DFT results

Formula; Space group; Case; Functional; Remark; Result
Ti5CuSb2; I4/mcm; (100) surface; RPBE; -; RPBE-calculated oxygen adsorption energy ΔE_O* -2.98 eV
NaMgVO4; Pnma; -; r2SCAN meta-GGA; -; computed E_gap 3.96 eV
lithium metaborate; I-42d; neutral boron monovacancy (VB), B-rich; r2SCAN meta-GGA; -; formation energy 10.77 eV
crystal of WS2 grown at anion share 0.87 and a temperature of 1050 °C, with niobium doping of 10^20.7 per cm³; -; -; HSE06 defect energies with mass action; an upper limit; log10 of the compensating charge density in cm⁻³ 12